Formula, Space group, Case, Method, Real part of the film's complex refractive index at 414 nm, Film extinction coefficient at 414 nm
Ag3 Cl1 Ru4 Se1 Te8, Pmn2_1, "gap: HSE06, wavelength: 414, period: 114, width: 34, height: 170", "r2SCAN, with independent particles", 3.77, 2.33